DFT results

orthorhombic ZnBeO2 [Pmc21] by r2SCAN => density 4.87 g cm⁻³, energy of cohesion 4.98 eV/atom
monoclinic Ni16Ge15Sb [Pm] by r2SCAN => density 8.23 g cm⁻³, E_compound − E_competing phases 18 meV per atom, energy of cohesion 4.47 eV/atom, electronic density of states at the Fermi level N(E_F) 0.34 per eV per atom
orthorhombic BaHoCuS3 [Cmcm] by HSE06 => density 5.56 g cm⁻³, E_compound − E_competing phases -67 meV per atom
monoclinic titanium dioxide [C2/m] by r2SCAN => density 3.71 g cm⁻³, E_compound − E_competing phases 28 meV per atom, energy of cohesion 6.75 eV/atom; vs experimental value: TiO2 (rutile, P42/mnm): density = 4.23 g/cm³; TiO2 (tetragonal): cohesive energy = 1905 kJ/mol (atomization energy at 0 K)
Mg6SbAsN2 [Fm-3m] by r2SCAN+rVV10 => density 3.96 g cm⁻³, E_compound − E_competing phases 10 meV per atom, energy of cohesion 3.48 eV/atom
triclinic CaMn2(P2O7)2 [P1] by r2SCAN+U => density 3.25 g cm⁻³, E_compound − E_competing phases 27 meV per atom
monoclinic Li3Mg2FeO6 [C2/m] by r2SCAN+U => density 3.50 g cm⁻³, E_compound − E_competing phases -3 meV per atom
orthorhombic BaMgH3Cl [Pnma] by r2SCAN => density 3.29 g cm⁻³, energy of cohesion 3.03 eV/atom
rhombohedral Zr2Be2Sb [R-3m] by r2SCAN => density 5.97 g cm⁻³, E_compound − E_competing phases 179 meV per atom, energy of cohesion 4.71 eV/atom, electronic density of states at the Fermi level N(E_F) 0.68 per eV per atom
orthorhombic Al5O6(AsO4) [Pmn21] by r2SCAN => density 3.32 g cm⁻³, E_compound − E_competing phases 30 meV per atom, energy of cohesion 5.93 eV/atom
monoclinic Zr3Ni5Pd4 [C2/m] by r2SCAN => density 9.59 g cm⁻³, E_compound − E_competing phases 54 meV per atom, energy of cohesion 5.30 eV/atom, electronic density of states at the Fermi level N(E_F) 0.32 per eV per atom
Hf4Ta2TlPbB8 [Imm2] by r2SCAN => density 12.22 g cm⁻³, energy of cohesion 6.76 eV/atom, electronic density of states at the Fermi level N(E_F) 0.223 per eV per atom
PbLu15Ti16O56 [R-3m] by r2SCAN => density 7.42 g cm⁻³, E_compound − E_competing phases 28 meV per atom, energy of cohesion 6.94 eV/atom
hexagonal ScTaN2 [P63/mmc] by r2SCAN => density 9.83 g cm⁻³, E_compound − E_competing phases -77 meV per atom, energy of cohesion 7.26 eV/atom, electronic density of states at the Fermi level N(E_F) 0.01 per eV per atom
orthorhombic NiCu35Ge4 [Pmm2] by PBEsol => density 9.16 g cm⁻³, E_compound − E_competing phases 22 meV per atom, electronic density of states at the Fermi level N(E_F) 0.31 per eV per atom
orthorhombic Mg2Sc2Zr6C3N7 [Cmmm] by LDA => density 5.92 g cm⁻³, E_compound − E_competing phases 44 meV per atom, electronic density of states at the Fermi level N(E_F) 0.11 per eV per atom
YAlSiTe [P-3m1] by r2SCAN+rVV10 => density 4.34 g cm⁻³, E_compound − E_competing phases 109 meV per atom, energy of cohesion 4.62 eV/atom, electronic density of states at the Fermi level N(E_F) 0.22 per eV per atom
orthorhombic ErPdGa2 [Cmcm] by r2SCAN => density 9.58 g cm⁻³, E_compound − E_competing phases -35 meV per atom, electronic density of states at the Fermi level N(E_F) 0.36 per eV per atom
beta-YF3-type lutetium fluoride by r2SCAN => density 8.31 g cm⁻³, E_compound − E_competing phases -1005 meV per atom, energy of cohesion 6.13 eV/atom; vs experimental value: density = 8.3 g/cm³
monoclinic Pr3CBr5 [C2/m] by r2SCAN+rVV10 => density 5.24 g cm⁻³, E_compound − E_competing phases 79 meV per atom
trigonal MgZnGa2Al2Te2Se6 [P3m1] by r2SCAN+rVV10 => density 4.76 g cm⁻³, energy of cohesion 3.54 eV/atom, electronic density of states at the Fermi level N(E_F) 0.045 per eV per atom
MgPt5Si [P4/mmm] by r2SCAN => density 15.86 g cm⁻³, E_compound − E_competing phases 11 meV per atom, energy of cohesion 5.66 eV/atom, electronic density of states at the Fermi level N(E_F) 0.59 per eV per atom
triclinic K6Li4Ba5Mg5H30 [P1] by r2SCAN => density 2.63 g cm⁻³, E_compound − E_competing phases 12 meV per atom, energy of cohesion 2.48 eV/atom
CaSnTe2 [R-3m] by r2SCAN+rVV10 => density 5.31 g cm⁻³, energy of cohesion 3.72 eV/atom
monoclinic tin diselenide [P2/m] by r2SCAN+rVV10 => density 5.83 g cm⁻³, E_compound − E_competing phases 29 meV per atom, energy of cohesion 3.37 eV/atom; vs experimental value: SnSe2 (P-3m1): cohesive energy = 3.03 eV per atom (heats of formation); SnSe2 (trigonal, P-3m1): density = 6.01 g/cm³
tetragonal MgZrAs2 [I41/amd] by r2SCAN => density 5.29 g cm⁻³, E_compound − E_competing phases 51 meV per atom, energy of cohesion 4.25 eV/atom, electronic density of states at the Fermi level N(E_F) 0.09 per eV per atom
monoclinic LaSbN2 [Cc] by r2SCAN => density 6.59 g cm⁻³, E_compound − E_competing phases 142 meV per atom, energy of cohesion 4.66 eV/atom
tetragonal KMoO(PO4)Cl [P4/nmm] by r2SCAN+U => density 3.05 g cm⁻³, E_compound − E_competing phases -5 meV per atom
trigonal V9Hg2B16 [P-3m1] by r2SCAN => density 7.08 g cm⁻³, E_compound − E_competing phases 66 meV per atom, energy of cohesion 5.94 eV/atom, electronic density of states at the Fermi level N(E_F) 0.44 per eV per atom
KZn7Pd7NbF48 [P1] by r2SCAN0 => density 4.64 g cm⁻³, E_compound − E_competing phases 25 meV per atom
rhombohedral PbSbTeSeI [R-3m] by r2SCAN+rVV10 => density 6.57 g cm⁻³, E_compound − E_competing phases 15 meV per atom, energy of cohesion 2.95 eV/atom
monoclinic LuCu3O6 [C2/m] by r2SCAN => density 6.87 g cm⁻³, E_compound − E_competing phases 67 meV per atom, energy of cohesion 4.72 eV/atom